Simulation summary

With r2SCAN, we obtain for Si at the coincidence-site-lattice (CSL) interface of Cu(111) and trigonal Ta₂N(0001) with Ta termination (one solute atom per 0.72 nm², matched at 13:9 surface cells, rotated by 13.9°, Ta2N strained by -1.2% and -1.2%) (remark: not checked against measurements; an idealized interface, with no sites tried inside the Ta2N; the conductor would break within itself first) a surface segregation energy E_seg^surf relative to substitution in bulk Cu, solute on the Cu fracture surface (negative if bound) of -0.42 eV.

With r2SCAN, we obtain for Cu (fcc) sigma-9 (221)[11̄0] symmetric tilt boundary containing Se (one solute atom per 0.77 nm²) (remark: not checked against measurements) a free-surface segregation energy, ΔE_seg^FS, relative to substitutional solute in bulk Cu, for the lowest-energy site on either fracture surface (negative = segregation favored) of -2.70 eV.

Calculations on Ag at the coincidence interface of Cu(111) with N-terminated WC-type TaN(0001) (one solute atom per 0.66 nm², matched at 4:3 surface cells, rotated by 30°, TaN strained by -0.6% and -0.6%) with r2SCAN (remark: not checked against measurements; an idealized interface, with no sites tried inside the TaN; the fracture surfaces are metastable; the host has moments that may be an artifact) yield a fracture-surface segregation energy of a solute from a substitutional site in bulk Cu to the TaN fracture surface, negative if bound of 0.23 eV.

Calculations on Cl segregant at the Ti-terminated Cu(111)/TiN(111) coincidence interface (one solute atom per 0.66 nm², matched at 4:3 surface cells, rotated by 30°, TiN strained by -2.4% and -2.4%) with r2SCAN (remark: not checked against measurements; an idealized interface, with no sites tried inside the TiN; the conductor would break within itself first) yield a fracture-surface segregation energy of a solute from a substitutional site in bulk Cu to the TiN fracture surface, negative if bound of -5.48 eV.

With r2SCAN, we obtain for Mn at the coincidence interface of Cu(111) with Si-terminated 3C-SiC(111) (one solute atom per 0.72 nm², matched at 13:9 surface cells, rotated by 13.9°, SiC strained by -1.4% and -1.4%) (remark: not checked against measurements; an idealized interface, with no sites tried inside the SiC; may not be fully relaxed; the conductor would break within itself first; includes a transfer of charge that parted faces wouldn't have) a fracture-surface segregation energy of a solute from a substitutional site in bulk Cu to the SiC fracture surface, negative if bound of -0.20 eV.

Calculations on Zr at the coincidence interface of Cu(111) with two sheets of graphene (one solute atom per 0.66 nm², matched at 12:13 surface cells, rotated by 16.1°, graphene strained by -1.5% and -1.5%) with r²SCAN+rVV10 (remark: not checked against measurements; an idealized interface, with no sites tried inside the graphene) yield a free-surface segregation energy from a substitutional site in bulk Cu (negative if bound) (solute on the graphene fracture surface) of 3.78 eV.

With r2SCAN, we obtain for Cl at the coincidence interface of Cu(111) with bcc Ta(110) (one solute atom per 0.78 nm², matched at 14:10 surface cells, rotated by 10.2°, Ta strained by 3.1% and -2.7%) (remark: not checked against measurements; an idealized interface, with no sites tried inside the Ta; the conductor would break within itself first) a surface segregation energy E_seg^surf relative to substitution in bulk Cu, solute on the Cu fracture surface (negative if bound) of -3.81 eV.

With r2SCAN, we obtain for Ti segregant at the O-terminated Cu(111)/SiO₂(0001) coincidence interface (SiO₂ as α-quartz) (one solute atom per 0.66 nm², matched at 4:1 surface cells, rotated by 0°, SiO2 strained by 2.8% and 2.8%) (remark: not checked against measurements; an idealized interface, with no sites tried inside the SiO2; the conductor would break within itself first; the bare oxygen-rich face may have a lower form) a surface segregation energy E_seg^surf relative to substitution in bulk Cu, solute on the Cu fracture surface (negative if bound) of -0.63 eV.

Calculations on aluminum at the coincidence-lattice interface of copper (111) with the (0001) face of β-phase Si₃N₄ (one solute atom per 0.50 nm², matched at 9:1 surface cells, rotated by 0°, Si3N4 strained by -0.3% and -0.3%) with r2SCAN (remark: not checked against measurements; an idealized interface, with no sites tried inside the Si3N4; may not be fully relaxed; the conductor would break within itself first; the fracture surfaces are metastable) yield a surface segregation energy E_seg^surf relative to substitution in bulk Cu, solute on the Cu fracture surface (negative if bound) of -0.07 eV.

Calculations on Ru segregated to the coincidence interface between Cu(111) and Ti(0001) (one solute atom per 0.66 nm², matched at 4:3 surface cells, rotated by 30°, Ti strained by -0.6% and -0.6%) with r2SCAN (remark: not checked against measurements; an idealized interface, with no sites tried inside the Ti; the conductor would break within itself first) yield an E_seg^FS (solute on the Ti fracture surface vs. substitutional in bulk Cu, negative if bound) of -1.03 eV.

Calculations on Ru at the coincidence interface of Cu(111) with N-terminated wurtzite AlN(000-1) (one solute atom per 0.72 nm², matched at 13:9 surface cells, rotated by 13.9°, AlN strained by -2.2% and -2.2%) with r2SCAN (remark: not checked against measurements; an idealized interface, with no sites tried inside the AlN; the fracture surfaces are metastable; a lower, rearranged form isn't counted; the conductor would break within itself first; includes a transfer of charge that parted faces wouldn't have) yield a fracture-surface segregation energy of a solute from a substitutional site in bulk Cu to the AlN fracture surface, negative if bound of -0.89 eV.

Calculations on Ge segregated to the coincidence interface between Cu(111) and Ru(0001) (one solute atom per 0.72 nm², matched at 13:12 surface cells, rotated by 16.1°, Ru strained by -2.7% and -2.7%) with r2SCAN (remark: not checked against measurements; an idealized interface, with no sites tried inside the Ru; the conductor would break within itself first) yield an E_seg^FS (solute on the Ru fracture surface vs. substitutional in bulk Cu, negative if bound) of -0.94 eV.